Computed values

## Zn19S18(01-11) surface (space group P3m1)
DFT (r2SCAN) results
remark: may be polar
γ_surf: 0.91 J/m²

## Mo3Ge2Si4(001) surface (space group Immm)
DFT (r2SCAN) results
γ_surf: 2.07 J/m²

## Na2CuSbSe4(100) surface (space group I-4)
DFT (r2SCAN) results
γ_surf: 0.21 J/m²

## Cd2TeSe (space group R3m), (11-20) surface
DFT (r2SCAN) results
γ_surf: 0.27 J/m²

## Sm2Mg2NiCuBi4(01-12) surface (space group P3m1)
r²SCAN+rVV10 results
γ_surf: 0.63 J/m²

## VRu3Ir2 (space group P-62m), (10-13) surface
DFT (r2SCAN) results
γ_surf: 3.09 J/m²

## CaCu5V2O12(110) surface (space group Pn-3)
DFT (r2SCAN) results
γ_surf: 0.87 J/m²

## Lu5CdSc5SiO18(010) surface (space group Pc)
DFT (r2SCAN) results
γ_surf: 1.18 J/m²

## CaAlSiBO6(110) surface (space group C2)
DFT (r2SCAN) results
γ_surf: 1.15 J/m²

## Tl (space group Fm-3m), (100) surface
DFT (r2SCAN) results
γ_surf: 0.37 J/m²
observed: Tl (phase not stated): mean surface energy = 0.562 J/m² (545 K, in vacuum or argon)

## Cu3Mg5CoO9(100) surface (space group P-1)
DFT (r2SCAN) results
γ_surf: 1.15 J/m²

## Sr2Pt(110) surface (space group Fm-3m)
r²SCAN+rVV10 results
γ_surf: 0.70 J/m²

## Zn13InAsS13 (space group R3), (14-50) surface
DFT (r2SCAN) results
γ_surf: 0.56 J/m²

## Sr3PtBi2(201) surface (space group Pnma)
r²SCAN+rVV10 results
γ_surf: 0.73 J/m²

## VO[BO2F(OH)] (space group P-1), (1-10) surface
r²SCAN+U+rVV10 results
remark: perhaps lowered by a distortion
γ_surf: 0.27 J/m²

## SrZr4N6 (space group Cmcm), (130) surface
DFT (r2SCAN) results
γ_surf: 1.28 J/m²

## SrUO4 (space group Pbcm), (101) surface
DFT (r2SCAN) results
γ_surf: 0.94 J/m²

## Li4MgGa2SnO8(010) surface (space group C2/m)
DFT (r2SCAN) results
γ_surf: 1.67 J/m²

## Ac2Te2O7(100) surface (space group Fd-3m)
DFT (r2SCAN) results
remark: perhaps lowered by a distortion
γ_surf: 0.32 J/m²

## SnP2N4(120) surface (space group Pna21)
r²SCAN+rVV10 results
remark: perhaps lowered by a distortion
γ_surf: 1.40 J/m²

## Y3Sc7O14(102) surface (space group Cm)
DFT (r2SCAN) results
γ_surf: 1.35 J/m²

## Be2SiC2(102) surface (space group P42/nmc)
DFT (r2SCAN) results
γ_surf: 1.63 J/m²

## La2Ta2C3(001) surface (space group C2/m)
DFT (r2SCAN) results
γ_surf: 0.78 J/m²

## RbWO3(211) surface (space group Pm-3m)
DFT (PBEsol) results
γ_surf: 0.92 J/m²